First-principles data

Q: What does TASK give for a Si dangling bond (backed by two Si and one O) near the interface of HfSiO4 on Si(001) (0.7 Å into the Si from interface 1, the upper (001) face of Si against HfSiO4) (remark: one site in one model; shallow levels aren't counted)?
A: The stable charge with the Fermi level at the VBM of Si is 1 e and the stable charge with the Fermi level at the CBM of Si is -1 e.

Task: estimate the TASK result for H at an interstitial site near the interface between (001)-oriented silicon and its SiO2 overlayer in model 2 (0.4 Å into the Si from interface 2, bonded to 2 Si at charge +1, bonded to 1 Si at charge -1) (remark: one site in one model; shallow levels aren't counted; its depth differs with its charge).
Answer: stable charge with the Fermi level at the VBM of Si 1 e and stable charge with the Fermi level at the CBM of Si -1 e